DFT results

r²SCAN+rVV10 run on single Si adatom on uncoated InP(110) (remark: not checked against measurements; the adatom is metastable, as it's lower once it enters or rearranges the surface) finished: E_ads (vs. isolated atom, negative = bound) = -2.852 eV
DFT-PBEsol run on Na on 1L 1T-ZrS2 (one adsorbed atom) (remark: the same calculation in r2SCAN+rVV10 missed its lab check on metal adatoms) finished: E_ads (vs. isolated atom, negative = bound) = -2.634 eV